Simulation summary

## NiPt2Co(110) slab [Pmm2], 8.6 Å film
rev-vdW-DF2 results
vacuum work function: 5.60 eV

## PdSnSe3, Bi substituting for Se (next to 3 Pd) in a sheet, 1 in 12
r²SCAN results
remark: doubtful
vacuum work function: 5.50 eV

## GaV4MgC2(11-20) slab [P-6m2], 5.8 Å film
PBEsol results
vacuum work function: 3.67 eV

## Cu2PtRh(11-20) slab [R3m], 8.0 Å film
r²SCAN+SOC results
vacuum work function: 4.69 eV

## ZnNi2Mn(100) slab [I4/mmm], 3.7 Å film
PBEsol results
vacuum work function: 4.51 eV

## Pb3Ca5(10-11) slab [P6_3/mcm], 13.0 Å film
r²SCAN results
vacuum work function: 2.76 eV

## LaCuCoP2 [I-4m2], (100) surface, 3.9 Å film
PBEsol results
vacuum work function: 4.09 eV

## Pt2RhB(100) slab [Pmmn], 5.6 Å film
HSE12s results
remark: doubtful: the cells may differ in a second way, such as a distortion that only some of them made, so their differences needn't come from the stated change
vacuum work function: 5.31 eV

## titanium monoselenide(110) slab [Pnma], 4.5 Å film
r²SCAN+SOC results
vacuum work function: 4.03 eV

## Au6SrSi(10-10) slab [R-3m], 9.7 Å film
HSE06 results
vacuum work function: 4.19 eV

## In5Te2Se2S [R3m], (11-20) surface, 8.3 Å film
PBEsol results
vacuum work function: 4.39 eV

## CaYPt2 [P4/mmm], (110) surface, 9.8 Å film
MS-PBEl results
vacuum work function: 3.00 eV